- TiNbWRu [Pmmm, #47], neutral V_{Ru}, 32-atom cell: r²SCAN average outward relaxation of the first-neighbor shell around the defect -0.043 angstrom, maximum host-atom displacement Δr_max 0.066 angstrom